Simulation summary

Q: What does r2SCAN meta-GGA give for MgHgZn4Te6 [Cm]?
A: The lattice parameter along the a axis is 16.41 angstrom, the lattice parameter b is 4.398 angstrom, the c is 10.53 angstrom and the cell angle beta (conventional cell) is 105.7 °.

Q: What does DFT (PBEsol) give for cobalt substituting for iron (site 2 of 2) in UFe8Al4 [I4/mmm] (dopant: Co, 12.5%) (remark: doubtful)?
A: The lattice parameter along the a axis is 8.383 angstrom, the c is 4.688 angstrom and the mean distance between the dopant and its 10 nearest neighbours is 2.537 angstrom.